Relaxed structures from a DFT study of a Si vacancy near the interface of pseudomorphic Si on Si0.75Ge0.25(001)

They can include metastable forms and reference structures, such as a clean host or a free molecule. Learned potentials proposed many of the starting structures, and made any amorphous part.

A periodic cell (Ge30Si209, charge +1, net moment 1 μB), relaxed in HSE06:
239
Lattice="12.287 0 0 0 12.287 0 0 0 32.6992" pbc="T T T"
Si 7.983 0.579 0.689
Si 11.662 1.855 0.7
Si 3.062 3.04 0.71
Si 6.737 4.304 0.69
Ge 10.436 5.501 0.723
Si 1.851 6.721 0.712
Si 5.519 7.974 0.713
Ge 9.195 9.178 0.736
Ge 0.63 10.381 0.696
Si 4.306 11.65 0.715
Ge 12.285 0.005 2.084
Si 3.692 1.206 2.068
Ge 7.372 2.442 2.075
Si 11.059 3.641 2.115
Si 2.431 4.869 2.059
Si 6.161 6.137 2.054
Si 9.822 7.324 2.147
Si 1.238 8.53 2.1
Si 4.899 9.806 2.079
Si 8.543 11.054 2.083
Si 1.883 0.593 3.446
Si 5.516 1.783 3.446
Si 0.606 4.301 3.448
Ge 4.292 5.521 3.432
Si 3.069 9.187 3.447
Si 6.73 10.413 3.446
Si 9.231 3.029 3.48
Si 7.961 6.699 3.47
Si 11.687 7.934 3.457
Ge 10.388 11.653 3.495
Ge 1.197 2.418 4.843
Si 12.275 6.107 4.841
Si 3.637 7.359 4.822
Si 7.359 8.557 4.767
Si 11.078 9.768 4.791
Si 2.47 11.048 4.787
Si 6.16 12.265 4.807
Si 9.791 1.236 4.887
Ge 4.929 3.626 4.864
Ge 8.557 4.826 4.922
Si 4.327 11.663 6.149
Si 7.949 0.603 6.229
Si 11.624 1.83 6.25
Si 10.46 5.48 6.232
Si 1.824 6.727 6.193
Ge 5.532 7.907 6.171
Ge 9.236 9.11 6.152
Ge 0.623 10.441 6.188
Si 3.059 3.103 6.253
Si 6.706 4.128 6.396
Si 3.474 1.143 7.419
Si 1.218 8.562 7.542
Ge 8.658 11.022 7.54
Si 12.275 0.011 7.582
Si 11.024 3.66 7.607
Si 2.424 4.922 7.604
Si 6.126 6.063 7.606
Si 9.812 7.287 7.582
Ge 4.947 9.835 7.563
Si 7.262 2.221 7.808
Si 7.965 6.721 8.924
Ge 3.033 9.23 8.941
Si 6.79 10.51 8.92
Si 1.82 0.64 8.976
Si 9.172 3.034 8.977
Si 0.584 4.304 8.959
Si 4.283 5.49 8.95
Ge 11.657 7.988 8.952
Si 10.473 11.683 8.979
Ge 6.254 0.324 9.99
Si 9.863 1.237 10.322
Si 1.266 2.506 10.311
Si 8.554 4.9 10.297
Si 0.02 6.141 10.33
Ge 7.386 8.622 10.308
Si 11.072 9.862 10.348
Si 2.422 11.097 10.306
Si 4.886 3.726 10.366
Ge 3.687 7.347 10.357
Ge 4.343 11.848 11.529
Si 8.013 0.695 11.653
Ge 11.72 1.832 11.697
Si 3.064 3.12 11.704
Si 6.743 4.325 11.685
Ge 10.408 5.575 11.667
Si 1.818 6.754 11.726
Si 5.554 7.983 11.71
Si 9.229 9.272 11.7
Si 0.629 10.459 11.698
Si 3.659 1.287 13.044
Si 7.392 2.506 13.034
Si 1.256 8.629 13.04
Ge 4.959 9.907 13.009
Si 8.588 11.113 13.027
Ge 11.059 3.716 13.103
Si 2.462 4.947 13.083
Si 6.151 6.159 13.078
Si 9.787 7.431 13.057
Si 0.023 12.26 13.086
Si 1.863 0.593 14.415
Ge 5.533 1.877 14.427
Si 9.175 3.123 14.447
Si 0.651 4.323 14.442
Si 4.307 5.561 14.432
Si 7.982 6.793 14.437
Ge 11.662 8.046 14.416
Si 3.075 9.257 14.407
Si 6.798 10.494 14.436
Si 10.436 11.697 14.4
Si 6.144 0.004 15.815
Ge 9.808 1.254 15.806
Ge 1.254 2.458 15.809
Si 4.922 3.745 15.816
Si 8.591 4.959 15.804
Ge 0.018 6.159 15.832
Si 3.708 7.417 15.772
Si 7.379 8.636 15.789
Si 11.035 9.894 15.806
Si 2.464 11.067 15.793
Si 5.538 8.02 17.145
Si 0.61 10.478 17.148
Si 7.953 0.62 17.191
Si 11.671 1.862 17.196
Si 3.113 3.105 17.185
Si 6.762 4.337 17.166
Si 10.42 5.538 17.184
Si 1.894 6.805 17.175
Si 9.211 9.241 17.159
Si 4.298 11.684 17.157
Si 0.003 0.015 18.527
Si 3.7 1.244 18.519
Si 7.367 2.483 18.521
Si 11.053 3.705 18.534
Si 2.475 4.946 18.524
Si 6.145 6.177 18.514
Si 9.826 7.396 18.517
Si 1.232 8.636 18.512
Si 4.914 9.848 18.515
Si 8.593 11.069 18.53
Si 1.851 0.633 19.87
Si 5.534 1.857 19.879
Si 9.211 3.082 19.878
Si 0.621 4.325 19.868
Si 4.311 5.552 19.878
Si 7.985 6.78 19.873
Si 11.677 8.003 19.863
Si 3.072 9.238 19.871
Si 6.753 10.453 19.879
Si 10.444 11.681 19.874
Si 6.146 0.011 21.229
Si 9.828 1.236 21.227
Si 1.231 2.476 21.219
Si 4.917 3.701 21.228
Si 8.598 4.929 21.223
Si 0.001 6.161 21.222
Si 3.684 7.391 21.226
Si 7.368 8.613 21.233
Si 11.058 9.839 21.224
Si 2.461 11.077 21.227
Si 7.989 0.618 22.581
Si 11.675 1.853 22.572
Si 3.072 3.083 22.576
Si 6.76 4.308 22.579
Si 10.444 5.538 22.573
Si 1.843 6.769 22.577
Si 5.526 7.995 22.581
Si 9.216 9.222 22.579
Si 0.615 10.453 22.575
Si 4.303 11.683 22.58
Si -0.001 0.008 23.927
Si 3.684 1.237 23.929
Si 7.372 2.461 23.93
Si 11.057 3.692 23.926
Si 2.454 4.922 23.929
Si 6.14 6.148 23.931
Si 9.828 7.376 23.929
Si 1.227 8.609 23.93
Si 4.913 9.837 23.932
Si 8.602 11.062 23.934
Si 1.842 0.617 25.281
Si 5.529 1.843 25.28
Si 9.216 3.07 25.281
Si 0.612 4.302 25.282
Si 4.298 5.529 25.281
Si 7.987 6.756 25.281
Si 11.671 7.987 25.282
Si 3.07 9.218 25.282
Si 6.758 10.443 25.284
Si 10.446 11.675 25.284
Si 9.828 1.227 26.638
Si 1.224 2.457 26.636
Si 4.911 3.682 26.632
Si 8.597 4.909 26.633
Si 12.283 6.142 26.635
Si 3.682 7.371 26.63
Si 7.372 8.597 26.634
Si 11.057 9.828 26.635
Si 2.454 11.059 26.633
Si 6.138 12.284 26.634
Si 7.981 0.605 27.986
Si 11.671 1.837 27.992
Si 3.071 3.066 27.985
Si 6.753 4.289 27.985
Si 10.44 5.517 27.985
Si 1.842 6.753 27.984
Si 5.528 7.976 27.98
Si 9.215 9.209 27.988
Si 0.615 10.437 27.986
Si 4.296 11.666 27.988
Si 3.68 1.222 29.341
Si 7.362 2.443 29.339
Si 11.054 3.677 29.346
Si 2.455 4.908 29.335
Si 6.134 6.129 29.334
Si 9.822 7.358 29.335
Si 1.229 8.593 29.339
Si 4.914 9.815 29.331
Si 8.596 11.05 29.341
Si 12.285 12.275 29.341
Si 1.839 0.601 30.695
Si 5.521 1.829 30.699
Si 9.206 3.051 30.691
Si 0.618 4.29 30.691
Si 4.294 5.516 30.694
Si 7.974 6.742 30.683
Si 11.67 7.964 30.68
Si 3.08 9.194 30.69
Si 6.751 10.428 30.688
Si 10.442 11.659 30.692
Si 1.223 2.445 32.047
Si 8.569 4.891 32.029
Si 0.018 6.135 32.041
Si 7.337 8.573 32.034
Si 11.043 9.798 32.022
Si 2.491 11.046 32.031
Si 6.138 12.266 32.047
Si 9.826 1.211 32.051
Si 4.897 3.671 32.051
Si 3.684 7.353 32.057

A periodic cell (Ge30Si209), relaxed in HSE06:
239
Lattice="12.287 0 0 0 12.287 0 0 0 32.6992" pbc="T T T"
Si 7.977 0.578 0.702
Si 11.655 1.852 0.712
Si 3.058 3.037 0.725
Si 6.731 4.3 0.703
Ge 10.426 5.499 0.73
Si 1.847 6.717 0.723
Si 5.515 7.971 0.727
Ge 0.623 10.381 0.71
Si 4.301 11.65 0.73
Ge 9.187 9.175 0.751
Ge 12.282 0.005 2.1
Si 3.685 1.203 2.087
Ge 7.362 2.438 2.091
Si 11.047 3.643 2.121
Si 2.426 4.866 2.074
Si 6.153 6.131 2.069
Si 1.235 8.526 2.109
Si 4.893 9.803 2.093
Si 8.534 11.052 2.097
Si 9.813 7.318 2.161
Si 1.872 0.595 3.463
Si 5.509 1.78 3.469
Si 9.223 3.026 3.492
Si 0.592 4.295 3.451
Ge 4.289 5.509 3.455
Si 7.953 6.687 3.489
Si 11.682 7.932 3.466
Si 3.059 9.192 3.46
Si 6.721 10.416 3.464
Ge 10.379 11.654 3.507
Si 12.27 6.104 4.845
Si 3.634 7.36 4.829
Si 7.354 8.553 4.776
Si 11.08 9.768 4.8
Si 2.484 11.054 4.805
Si 6.14 12.258 4.837
Si 9.78 1.236 4.904
Ge 1.196 2.435 4.852
Ge 4.907 3.613 4.899
Ge 8.542 4.809 4.95
Si 7.939 0.6 6.245
Si 11.621 1.824 6.248
Si 10.459 5.473 6.24
Si 1.822 6.724 6.2
Ge 5.527 7.911 6.185
Ge 9.236 9.105 6.154
Ge 0.622 10.449 6.192
Si 4.295 11.707 6.181
Si 3.032 3.057 6.268
Si 6.693 4.095 6.434
Si 1.221 8.566 7.542
Ge 8.655 11.013 7.544
Si 12.275 0.016 7.596
Si 3.641 1.216 7.563
Si 11.034 3.654 7.614
Si 2.431 4.908 7.592
Si 6.126 6.058 7.613
Si 9.814 7.283 7.587
Ge 4.942 9.858 7.557
Si 7.258 2.18 7.879
Si 1.832 0.647 8.929
Si 7.967 6.717 8.928
Ge 3.037 9.239 8.942
Si 6.789 10.512 8.92
Si 9.19 3.025 8.983
Si 0.598 4.3 8.961
Si 4.279 5.488 8.951
Ge 11.663 7.987 8.953
Si 10.473 11.681 8.973
Ge 6.315 0.367 9.959
Si 9.885 1.232 10.334
Si 1.282 2.488 10.3
Si 4.892 3.713 10.35
Si 8.563 4.894 10.298
Si 0.027 6.137 10.329
Ge 7.392 8.627 10.305
Si 11.081 9.864 10.347
Si 2.428 11.123 10.289
Ge 3.691 7.351 10.351
Ge 4.371 11.87 11.489
Si 8.037 0.686 11.659
Ge 11.742 1.829 11.695
Si 3.072 3.119 11.694
Si 6.747 4.315 11.676
Ge 10.416 5.572 11.667
Si 1.826 6.755 11.723
Si 5.561 7.982 11.706
Si 9.239 9.269 11.699
Si 0.646 10.464 11.69
Si 3.673 1.284 13.031
Si 7.406 2.501 13.031
Si 1.266 8.633 13.035
Ge 4.97 9.924 12.986
Si 8.605 11.111 13.032
Ge 11.069 3.71 13.101
Si 2.47 4.943 13.076
Si 6.159 6.154 13.069
Si 9.795 7.429 13.056
Si 0.037 12.258 13.086
Si 1.879 0.591 14.409
Ge 5.543 1.875 14.42
Si 9.184 3.123 14.445
Si 0.66 4.322 14.438
Si 4.315 5.558 14.427
Si 7.988 6.79 14.433
Ge 11.673 8.046 14.413
Si 3.091 9.262 14.395
Si 6.806 10.491 14.43
Si 10.45 11.692 14.403
Si 6.152 0.002 15.81
Ge 9.817 1.252 15.804
Ge 1.264 2.454 15.804
Si 4.931 3.741 15.812
Si 8.6 4.958 15.803
Ge 0.027 6.157 15.829
Si 3.718 7.418 15.764
Si 7.385 8.635 15.784
Si 11.046 9.891 15.809
Si 2.475 11.065 15.789
Si 5.546 8.018 17.142
Si 0.622 10.476 17.148
Si 7.961 0.618 17.189
Si 11.681 1.86 17.193
Si 3.121 3.103 17.183
Si 6.769 4.334 17.164
Si 10.428 5.537 17.183
Si 1.904 6.805 17.17
Si 9.218 9.239 17.157
Si 4.307 11.681 17.154
Si 0.01 0.013 18.527
Si 3.707 1.241 18.518
Si 7.373 2.48 18.52
Si 11.061 3.703 18.532
Si 2.482 4.945 18.521
Si 6.151 6.175 18.513
Si 9.832 7.395 18.517
Si 1.24 8.633 18.512
Si 4.921 9.845 18.515
Si 8.599 11.066 18.529
Si 1.857 0.631 19.871
Si 5.539 1.855 19.88
Si 9.218 3.079 19.878
Si 0.627 4.324 19.867
Si 4.317 5.549 19.878
Si 7.991 6.778 19.873
Si 11.683 8.001 19.863
Si 3.079 9.236 19.872
Si 6.759 10.45 19.88
Si 10.45 11.679 19.874
Si 6.15 0.009 21.231
Si 9.833 1.234 21.228
Si 1.236 2.474 21.22
Si 4.921 3.699 21.229
Si 8.602 4.927 21.224
Si 0.005 6.159 21.224
Si 3.689 7.388 21.228
Si 7.373 8.61 21.234
Si 11.063 9.836 21.226
Si 2.466 11.074 21.229
Si 7.993 0.615 22.584
Si 11.679 1.851 22.575
Si 3.076 3.081 22.579
Si 6.764 4.305 22.582
Si 10.448 5.536 22.576
Si 1.846 6.767 22.58
Si 5.53 7.992 22.585
Si 9.22 9.219 22.582
Si 0.619 10.451 22.578
Si 4.306 11.681 22.584
Si 0.001 0.005 23.931
Si 3.686 1.235 23.934
Si 7.375 2.458 23.934
Si 11.059 3.689 23.93
Si 2.456 4.919 23.933
Si 6.143 6.145 23.935
Si 9.831 7.373 23.933
Si 1.229 8.606 23.934
Si 4.915 9.834 23.936
Si 8.604 11.059 23.938
Si 1.843 0.615 25.287
Si 5.53 1.84 25.286
Si 9.218 3.067 25.286
Si 0.613 4.299 25.287
Si 4.299 5.526 25.286
Si 7.988 6.753 25.287
Si 11.673 7.985 25.287
Si 3.071 9.216 25.287
Si 6.759 10.44 25.289
Si 10.447 11.672 25.289
Si 9.827 1.224 26.644
Si 1.224 2.454 26.643
Si 4.911 3.68 26.638
Si 8.597 4.905 26.64
Si 12.283 6.139 26.642
Si 3.682 7.368 26.637
Si 7.372 8.594 26.64
Si 11.057 9.825 26.642
Si 2.454 11.056 26.64
Si 6.138 12.281 26.641
Si 7.98 0.603 27.994
Si 11.67 1.833 28
Si 3.07 3.064 27.993
Si 6.752 4.287 27.992
Si 10.439 5.515 27.993
Si 1.841 6.751 27.992
Si 5.526 7.974 27.987
Si 9.214 9.206 27.995
Si 0.614 10.435 27.994
Si 4.295 11.664 27.996
Si 7.359 2.441 29.348
Si 2.453 4.906 29.345
Si 6.13 6.127 29.341
Si 9.82 7.355 29.344
Si 1.227 8.591 29.349
Si 4.911 9.812 29.34
Si 3.677 1.22 29.35
Si 11.051 3.674 29.355
Si 8.593 11.047 29.35
Si 12.283 12.272 29.351
Si 1.837 0.599 30.706
Si 5.518 1.827 30.709
Si 9.201 3.048 30.7
Si 0.615 4.287 30.701
Si 4.291 5.514 30.704
Si 7.969 6.74 30.691
Si 11.666 7.961 30.691
Si 3.077 9.193 30.701
Si 6.747 10.426 30.699
Si 10.438 11.655 30.703
Si 8.561 4.89 32.036
Si 7.332 8.57 32.046
Si 11.039 9.794 32.035
Si 2.486 11.044 32.044
Si 9.821 1.208 32.062
Si 1.219 2.442 32.061
Si 4.892 3.668 32.062
Si 0.013 6.131 32.052
Si 3.68 7.35 32.068
Si 6.133 12.264 32.058

A periodic cell (Ge30Si209, net moment 2 μB), relaxed in HSE06:
239
Lattice="12.287 0 0 0 12.287 0 0 0 32.6992" pbc="T T T"
Si 7.976 0.579 0.698
Si 11.653 1.853 0.707
Si 3.057 3.037 0.72
Si 6.731 4.301 0.698
Ge 10.426 5.499 0.727
Si 1.844 6.715 0.716
Si 5.515 7.971 0.721
Ge 9.189 9.176 0.746
Ge 0.621 10.382 0.706
Si 4.3 11.65 0.725
Ge 12.279 0.006 2.096
Si 3.683 1.204 2.082
Ge 7.362 2.439 2.087
Si 11.048 3.643 2.119
Si 2.424 4.866 2.07
Si 6.153 6.132 2.064
Si 1.231 8.522 2.101
Si 4.892 9.802 2.087
Si 8.535 11.052 2.092
Si 9.814 7.32 2.156
Si 0.593 4.293 3.45
Ge 4.288 5.51 3.448
Si 3.055 9.184 3.448
Si 1.869 0.594 3.458
Si 5.509 1.78 3.462
Si 9.223 3.027 3.489
Si 7.954 6.691 3.483
Si 11.681 7.931 3.465
Si 6.722 10.415 3.456
Ge 10.376 11.655 3.505
Si 12.273 6.103 4.845
Si 3.634 7.358 4.825
Si 7.353 8.555 4.772
Si 11.077 9.769 4.798
Si 2.475 11.043 4.786
Si 6.138 12.256 4.827
Si 9.776 1.238 4.904
Ge 1.2 2.434 4.852
Ge 4.905 3.614 4.891
Ge 8.546 4.815 4.941
Si 7.93 0.606 6.242
Si 11.62 1.825 6.247
Si 10.46 5.476 6.238
Si 1.827 6.718 6.201
Ge 5.527 7.911 6.181
Ge 9.232 9.111 6.154
Ge 0.621 10.446 6.188
Si 4.285 11.687 6.153
Si 3.041 3.047 6.268
Si 6.693 4.11 6.418
Si 3.659 1.186 7.54
Si 1.223 8.564 7.539
Ge 4.939 9.857 7.55
Ge 8.65 11.021 7.544
Si 12.28 0.017 7.594
Si 11.032 3.655 7.612
Si 2.439 4.899 7.593
Si 6.127 6.062 7.61
Si 9.814 7.288 7.584
Si 7.248 2.205 7.86
Si 1.845 0.645 8.921
Si 7.967 6.725 8.926
Ge 3.039 9.236 8.94
Si 6.779 10.525 8.915
Si 9.18 3.033 8.981
Si 0.6 4.299 8.959
Si 4.29 5.477 8.954
Ge 11.664 7.989 8.951
Si 10.473 11.685 8.97
Ge 6.285 0.372 9.973
Si 9.881 1.238 10.328
Si 1.292 2.488 10.293
Si 8.565 4.905 10.3
Si 0.033 6.139 10.326
Ge 3.698 7.346 10.348
Ge 7.388 8.638 10.301
Si 11.079 9.868 10.344
Si 2.425 11.12 10.286
Si 4.928 3.716 10.369
Ge 4.356 11.866 11.502
Si 8.029 0.698 11.654
Ge 11.745 1.834 11.686
Si 3.084 3.121 11.689
Si 6.759 4.34 11.697
Ge 10.421 5.579 11.665
Si 1.831 6.757 11.722
Si 5.562 7.989 11.706
Si 9.236 9.277 11.696
Si 0.643 10.466 11.688
Si 3.671 1.29 13.035
Si 7.409 2.511 13.035
Si 1.267 8.635 13.032
Ge 4.968 9.924 12.992
Si 8.601 11.12 13.027
Ge 11.073 3.715 13.096
Si 2.477 4.944 13.073
Si 6.166 6.171 13.082
Si 9.796 7.436 13.053
Si 0.035 12.263 13.082
Si 1.876 0.596 14.409
Ge 5.544 1.88 14.421
Si 9.19 3.128 14.445
Si 0.664 4.327 14.435
Si 4.317 5.565 14.428
Si 7.994 6.803 14.44
Ge 11.674 8.052 14.41
Si 3.089 9.264 14.397
Si 6.806 10.498 14.43
Si 10.448 11.699 14.399
Si 6.153 0.008 15.81
Ge 9.819 1.257 15.804
Ge 1.264 2.46 15.804
Si 4.932 3.747 15.812
Si 8.603 4.964 15.803
Ge 0.028 6.162 15.826
Si 3.717 7.423 15.765
Si 7.388 8.645 15.788
Si 11.046 9.897 15.805
Si 2.474 11.07 15.788
Si 5.546 8.024 17.142
Si 0.621 10.481 17.146
Si 7.962 0.623 17.188
Si 11.682 1.865 17.194
Si 3.121 3.108 17.181
Si 6.771 4.34 17.163
Si 10.43 5.543 17.182
Si 1.903 6.809 17.17
Si 9.221 9.247 17.159
Si 4.307 11.687 17.153
Si 0.011 0.018 18.526
Si 3.707 1.246 18.516
Si 7.373 2.486 18.519
Si 11.061 3.708 18.532
Si 2.482 4.949 18.52
Si 6.151 6.18 18.511
Si 9.833 7.4 18.516
Si 1.239 8.638 18.51
Si 4.921 9.85 18.514
Si 8.6 11.073 18.53
Si 1.857 0.635 19.87
Si 5.54 1.86 19.878
Si 9.218 3.085 19.877
Si 0.628 4.329 19.866
Si 4.317 5.554 19.876
Si 7.991 6.783 19.871
Si 11.683 8.006 19.863
Si 3.079 9.241 19.871
Si 6.759 10.456 19.878
Si 10.45 11.685 19.874
Si 6.15 0.013 21.229
Si 9.833 1.239 21.227
Si 1.236 2.478 21.219
Si 4.921 3.703 21.227
Si 8.602 4.932 21.222
Si 0.005 6.163 21.222
Si 3.688 7.392 21.226
Si 7.372 8.615 21.233
Si 11.063 9.841 21.225
Si 2.466 11.078 21.227
Si 7.993 0.619 22.582
Si 11.679 1.855 22.573
Si 3.076 3.085 22.577
Si 6.763 4.31 22.58
Si 10.448 5.54 22.574
Si 1.846 6.771 22.578
Si 5.53 7.997 22.582
Si 9.22 9.223 22.58
Si 0.619 10.455 22.576
Si 4.306 11.685 22.581
Si 0.001 0.009 23.929
Si 3.686 1.238 23.931
Si 7.374 2.462 23.931
Si 11.059 3.693 23.928
Si 2.455 4.923 23.931
Si 6.142 6.149 23.933
Si 9.83 7.377 23.931
Si 1.228 8.61 23.932
Si 4.915 9.838 23.934
Si 8.603 11.063 23.936
Si 1.843 0.618 25.284
Si 5.53 1.844 25.283
Si 9.217 3.071 25.283
Si 0.613 4.303 25.285
Si 4.299 5.53 25.284
Si 7.988 6.757 25.284
Si 11.672 7.988 25.285
Si 3.071 9.219 25.284
Si 6.759 10.444 25.286
Si 10.447 11.675 25.286
Si 9.826 1.227 26.641
Si 1.224 2.457 26.64
Si 4.91 3.683 26.635
Si 8.596 4.909 26.637
Si 12.282 6.142 26.639
Si 3.681 7.371 26.634
Si 7.371 8.597 26.637
Si 11.056 9.828 26.639
Si 2.454 11.059 26.637
Si 6.138 12.284 26.638
Si 7.98 0.605 27.99
Si 11.67 1.835 27.996
Si 3.069 3.066 27.99
Si 6.751 4.289 27.989
Si 10.438 5.517 27.989
Si 1.84 6.753 27.989
Si 5.526 7.976 27.984
Si 9.213 9.209 27.992
Si 0.614 10.437 27.991
Si 4.295 11.667 27.993
Si 3.676 1.222 29.347
Si 7.358 2.443 29.344
Si 2.452 4.907 29.341
Si 6.129 6.129 29.338
Si 9.819 7.357 29.34
Si 1.226 8.592 29.345
Si 4.911 9.815 29.337
Si 8.592 11.049 29.346
Si 12.282 12.274 29.347
Si 11.05 3.675 29.35
Si 1.836 0.6 30.702
Si 5.517 1.828 30.706
Si 9.2 3.05 30.696
Si 0.614 4.287 30.696
Si 4.291 5.515 30.7
Si 7.969 6.742 30.687
Si 11.666 7.963 30.686
Si 3.077 9.194 30.697
Si 6.747 10.427 30.696
Si 10.437 11.657 30.699
Si 8.561 4.891 32.033
Si 0.011 6.131 32.046
Si 7.332 8.571 32.042
Si 11.038 9.795 32.03
Si 2.485 11.045 32.04
Si 9.82 1.21 32.057
Si 1.218 2.443 32.056
Si 4.891 3.669 32.059
Si 3.679 7.351 32.064
Si 6.132 12.265 32.055

A periodic cell (Ge30Si209, charge -1, net moment 3 μB), relaxed in HSE06:
239
Lattice="12.287 0 0 0 12.287 0 0 0 32.6992" pbc="T T T"
Si 7.988 0.599 0.699
Si 11.671 1.868 0.705
Si 3.066 3.055 0.723
Si 6.741 4.322 0.701
Ge 10.44 5.519 0.729
Si 1.848 6.739 0.72
Si 5.52 7.994 0.72
Ge 9.204 9.212 0.73
Ge 0.635 10.4 0.704
Si 4.309 11.668 0.727
Ge 0.012 0.023 2.097
Si 3.695 1.222 2.085
Ge 7.377 2.46 2.089
Si 11.072 3.659 2.116
Si 2.431 4.889 2.067
Si 6.162 6.159 2.061
Si 9.838 7.366 2.132
Si 1.243 8.55 2.112
Si 4.902 9.824 2.092
Si 8.547 11.076 2.094
Ge 4.292 5.535 3.443
Si 7.981 6.757 3.442
Si 1.885 0.612 3.467
Si 5.52 1.805 3.463
Si 9.247 3.051 3.48
Si 0.613 4.306 3.46
Si 11.69 7.96 3.474
Si 3.068 9.215 3.462
Si 6.73 10.446 3.462
Ge 10.397 11.675 3.5
Si 0.005 6.126 4.846
Si 3.647 7.382 4.829
Si 7.361 8.587 4.776
Si 11.076 9.794 4.815
Si 2.498 11.074 4.813
Si 6.146 12.285 4.836
Si 9.797 1.254 4.896
Ge 1.234 2.45 4.872
Ge 4.919 3.648 4.882
Ge 8.595 4.9 4.864
Si 7.942 0.664 6.229
Si 10.476 5.504 6.231
Si 1.844 6.731 6.205
Ge 5.532 7.946 6.19
Ge 9.218 9.162 6.181
Ge 0.63 10.462 6.199
Si 4.301 11.734 6.192
Si 11.64 1.839 6.252
Si 3.084 3.041 6.298
Si 6.766 4.229 6.296
Si 1.227 8.571 7.546
Si 0.006 0.029 7.612
Si 3.757 1.229 7.639
Si 11.05 3.677 7.612
Si 2.464 4.906 7.592
Si 6.136 6.085 7.592
Si 9.809 7.309 7.583
Ge 4.944 9.881 7.566
Ge 8.606 11.077 7.578
Si 7.279 2.395 7.69
Si 1.876 0.637 8.932
Si 9.178 3.05 8.939
Si 7.967 6.724 8.928
Si 0.622 4.298 8.953
Si 4.322 5.433 8.955
Ge 11.662 7.989 8.954
Ge 3.044 9.226 8.951
Si 6.744 10.555 8.979
Si 10.466 11.693 8.972
Ge 6.095 0.345 10.084
Si 9.813 1.234 10.311
Si 1.278 2.47 10.297
Si 4.951 3.577 10.284
Si 8.555 4.89 10.29
Si 0.029 6.128 10.323
Ge 3.705 7.311 10.338
Ge 7.368 8.629 10.299
Si 11.054 9.862 10.348
Si 2.41 11.096 10.315
Si 7.963 0.651 11.647
Ge 4.32 11.75 11.605
Ge 11.701 1.815 11.665
Si 3.1 3.082 11.668
Si 6.734 4.286 11.664
Ge 10.41 5.563 11.657
Si 1.832 6.732 11.717
Si 5.553 7.953 11.715
Si 9.214 9.26 11.7
Si 0.618 10.443 11.691
Si 3.643 1.248 13.047
Si 7.396 2.478 13.027
Si 9.782 7.416 13.049
Si 1.255 8.607 13.033
Si 8.585 11.104 13.033
Ge 11.059 3.695 13.09
Si 2.478 4.904 13.057
Si 6.154 6.12 13.062
Ge 4.93 9.843 13.054
Si 0.009 12.249 13.077
Si 1.848 0.58 14.416
Ge 5.527 1.854 14.416
Si 9.173 3.107 14.439
Si 0.658 4.301 14.423
Si 4.306 5.534 14.424
Si 7.976 6.771 14.429
Ge 11.66 8.027 14.408
Si 3.058 9.21 14.435
Si 6.792 10.465 14.439
Si 10.432 11.673 14.403
Ge 9.807 1.237 15.801
Ge 1.243 2.442 15.81
Si 4.919 3.72 15.811
Si 8.591 4.94 15.8
Ge 0.019 6.135 15.82
Si 3.696 7.376 15.785
Si 7.379 8.614 15.789
Si 11.039 9.874 15.807
Si 2.454 11.048 15.792
Si 6.139 12.272 15.809
Si 5.535 7.999 17.143
Si 7.949 0.604 17.186
Si 11.664 1.849 17.198
Si 3.107 3.087 17.182
Si 6.759 4.32 17.161
Si 10.42 5.521 17.179
Si 1.885 6.774 17.183
Si 9.212 9.222 17.158
Si 0.608 10.46 17.154
Si 4.292 11.667 17.152
Si -0.001 0.002 18.529
Si 3.696 1.228 18.517
Si 7.364 2.468 18.518
Si 11.049 3.691 18.536
Si 2.469 4.922 18.531
Si 6.143 6.16 18.513
Si 9.828 7.38 18.517
Si 1.232 8.617 18.514
Si 4.912 9.831 18.511
Si 8.592 11.054 18.526
Si 1.847 0.621 19.871
Si 5.53 1.846 19.877
Si 9.206 3.071 19.88
Si 0.615 4.31 19.874
Si 4.309 5.538 19.879
Si 7.984 6.768 19.872
Si 11.675 7.99 19.866
Si 3.072 9.225 19.871
Si 6.751 10.441 19.875
Si 10.44 11.671 19.875
Si 6.145 0.002 21.227
Si 9.826 1.227 21.228
Si 1.229 2.463 21.224
Si 4.916 3.691 21.229
Si 8.596 4.92 21.225
Si 0 6.151 21.226
Si 3.684 7.38 21.227
Si 7.368 8.603 21.231
Si 11.057 9.829 21.226
Si 2.46 11.066 21.227
Si 7.987 0.612 22.582
Si 11.672 1.845 22.576
Si 3.07 3.077 22.578
Si 6.758 4.302 22.582
Si 10.443 5.532 22.576
Si 1.842 6.763 22.579
Si 5.526 7.989 22.582
Si 9.214 9.216 22.58
Si 0.614 10.447 22.577
Si 4.301 11.678 22.581
Si 12.286 0.003 23.931
Si 3.685 1.233 23.931
Si 7.372 2.457 23.932
Si 11.057 3.688 23.93
Si 2.455 4.918 23.932
Si 6.141 6.145 23.934
Si 9.828 7.372 23.932
Si 1.227 8.605 23.932
Si 4.914 9.833 23.933
Si 8.601 11.058 23.936
Si 1.842 0.618 25.284
Si 5.528 1.843 25.284
Si 9.215 3.07 25.285
Si 0.612 4.303 25.284
Si 4.298 5.529 25.284
Si 7.987 6.756 25.285
Si 11.671 7.987 25.285
Si 3.071 9.219 25.284
Si 6.757 10.443 25.287
Si 10.444 11.674 25.287
Si 6.141 -0.001 26.638
Si 9.829 1.229 26.642
Si 1.228 2.46 26.638
Si 4.913 3.685 26.636
Si 8.598 4.91 26.638
Si 12.284 6.144 26.639
Si 3.684 7.373 26.634
Si 7.373 8.599 26.637
Si 11.058 9.83 26.639
Si 2.457 11.062 26.637
Si 7.982 0.612 27.991
Si 11.674 1.845 27.994
Si 3.073 3.072 27.99
Si 6.754 4.295 27.991
Si 10.44 5.524 27.991
Si 1.843 6.759 27.989
Si 5.529 7.982 27.985
Si 9.215 9.215 27.992
Si 0.616 10.444 27.989
Si 4.298 11.673 27.992
Si 0.004 -0.001 29.343
Si 3.685 1.23 29.347
Si 7.365 2.452 29.347
Si 2.459 4.917 29.341
Si 6.135 6.138 29.341
Si 9.824 7.366 29.34
Si 1.232 8.602 29.343
Si 4.917 9.823 29.336
Si 8.599 11.059 29.346
Si 11.057 3.685 29.352
Si 1.845 0.612 30.7
Si 5.524 1.841 30.708
Si 9.208 3.064 30.698
Si 0.621 4.301 30.697
Si 4.295 5.528 30.704
Si 7.975 6.755 30.689
Si 11.671 7.978 30.684
Si 3.082 9.207 30.695
Si 6.753 10.441 30.694
Si 10.447 11.677 30.692
Si 8.572 4.907 32.036
Si 0.02 6.149 32.044
Si 7.341 8.589 32.041
Si 11.054 9.821 32.02
Si 2.497 11.059 32.038
Si 9.832 1.225 32.058
Si 1.231 2.457 32.053
Si 4.901 3.684 32.062
Si 3.684 7.368 32.066
Si 6.142 12.28 32.057
